DFT results

With r2SCAN+rVV10, we obtain for a ferroelectric Pca2_1 ZrO2(111) film sandwiched between Ru(0001) electrodes under short-circuit conditions (6 cation planes thick, hcp Ru strained to fit the film, abrupt single-domain model, polarization counted from cubic fluorite, with 1/2 F added for each outermost cation at its top interface, polarized away from the top interface, at the interface that the polarization points toward) (remark: not checked against measurements) an areal density of contacts from the film's O to the electrode's Ru of 6.6 per nm², a shortest length of contacts from the film's O to the electrode's Ru of 2.03 Å, a mean length of contacts from the film's O to the electrode's Ru of 2.08 Å, an areal density of contacts from the film's Zr to the electrode's Ru of 30.6 per nm², a shortest length of contacts from the film's Zr to the electrode's Ru of 2.96 Å and a mean length of contacts from the film's Zr to the electrode's Ru of 3.36 Å.